First-principles data

MgCd2ZnSe4 in R3m
functional: DFT (LDA)
remark: doubtful: it includes the strain energy of another functional's geometry
formation energy per atom: -0.70 eV atom⁻¹

ScTiW<sub>4</sub> in F-43m, no. 216
functional: BEEF-vdW
formation energy per atom: 0.08 eV atom⁻¹

ScGa<sub>2</sub> in P6/mmm, no. 191
functional: hybrid DFT (HSE06)
remark: doubtful: it includes the strain energy of another functional's geometry
formation energy per atom: -0.61 eV atom⁻¹

InGa<sub>4</sub>P<sub>3</sub>As<sub>2</sub> in R3m, no. 160
functional: DFT (r2SCAN)
formation energy per atom: -0.45 eV atom⁻¹

HfTi<sub>4</sub>NbN<sub>6</sub> in P4/mmm, no. 123
functional: DFT-PBEsol
formation energy per atom: -1.77 eV atom⁻¹

K3TaTe4 in I-43m
functional: DFT (r2SCAN)
formation energy per atom: -0.96 eV atom⁻¹

GeSbSe<sub>3</sub> in R-3, no. 148
functional: SevenNet-0+D3(BJ) (machine-learned potential)
formation energy per atom: -0.29 eV atom⁻¹

Pb3Bi2Se6 in R-3m
functional: r2SCAN+rVV10+SOC
formation energy per atom: -0.46 eV atom⁻¹

TaNO in C2/m
functional: DFT (LDA)
formation energy per atom: -2.40 eV atom⁻¹

InSc<sub>2</sub>AlSb<sub>4</sub> in R3m, no. 160
functional: DFT (r2SCAN)
formation energy per atom: -0.43 eV atom⁻¹

TaMoCN in R3m, no. 160
functional: PBEsol+SOC
remark: doubtful: it includes the strain energy of another functional's geometry
formation energy per atom: -0.54 eV atom⁻¹

InAl<sub>3</sub>As<sub>2</sub>P<sub>2</sub> in P3m1, no. 156
functional: AM05
formation energy per atom: -0.37 eV atom⁻¹

In3Ga2Al2As7 in R3m
functional: DFT (LDA)
remark: doubtful: it includes the strain energy of another functional's geometry
formation energy per atom: -0.31 eV atom⁻¹

Rb<sub>2</sub>Cd<sub>2</sub>F<sub>4</sub>BrCl in I4mm, no. 107
functional: PBEsol+D3(BJ)
remark: doubtful: it includes the strain energy of another functional's geometry
formation energy per atom: -2.10 eV atom⁻¹

W<sub>2</sub>Ge<sub>3</sub> in I4/mmm, no. 139
functional: DFT (LDA)
formation energy per atom: 0.13 eV atom⁻¹

Nb2Mo3N5 in P-6m2
functional: DFT-PBEsol
formation energy per atom: -0.82 eV atom⁻¹

In2Al2N3As in Cmm2
functional: DFT-PBEsol
formation energy per atom: -0.36 eV atom⁻¹

RuPdGe2 in P4/mmm
functional: DFT-PBEsol
formation energy per atom: -0.24 eV atom⁻¹

LaGe5 in Immm
functional: DFT (r2SCAN)
formation energy per atom: -0.27 eV atom⁻¹

Pb3S2Se in Cmcm
functional: DFT-PBEsol
formation energy per atom: -0.43 eV atom⁻¹

In<sub>2</sub>Al<sub>4</sub>N<sub>5</sub>P in P3m1, no. 156
functional: DFT-PBEsol
formation energy per atom: -0.69 eV atom⁻¹

Na<sub>2</sub>Li<sub>2</sub>SSe in P4mm, no. 99
functional: DFT-PBEsol
formation energy per atom: -1.19 eV atom⁻¹

NaAgO2 in C2/m
functional: MACE-MPA-0 (machine-learned potential)
formation energy per atom: -0.81 eV atom⁻¹

LaClBrI in R3m
functional: PET-MAD-S 1.6+D3(BJ) (machine-learned potential)
formation energy per atom: -2.32 eV atom⁻¹

PbSi<sub>7</sub>C<sub>8</sub> in F-43m, no. 216
functional: DFT (r2SCAN)
formation energy per atom: -0.03 eV atom⁻¹

AlGa<sub>2</sub> in Fd-3m, no. 227
functional: MS-B86bl
formation energy per atom: 0.15 eV atom⁻¹

TaTiSiC<sub>3</sub> in P3m1, no. 156
functional: DFT-PBEsol
formation energy per atom: -0.02 eV atom⁻¹

ScGa<sub>2</sub>AlN<sub>4</sub> in R-3m, no. 166
functional: DFT (LDA)
remark: doubtful: it includes the strain energy of another functional's geometry
formation energy per atom: -1.11 eV atom⁻¹

SiSTe in R-3m
functional: rVV10
formation energy per atom: -0.11 eV atom⁻¹

CoRh7 in Fm-3m
functional: TM
remark: not the ground state
formation energy per atom: 0.03 eV atom⁻¹

ZrTi<sub>2</sub>Ga<sub>4</sub> in I4/mmm, no. 139
functional: DFT (LDA)
remark: doubtful: it includes the strain energy of another functional's geometry
formation energy per atom: -0.59 eV atom⁻¹

Ag<sub>3</sub>Co in I4/mmm, no. 139
functional: DFT (r2SCAN)
remark: not the ground state
formation energy per atom: 0.26 eV atom⁻¹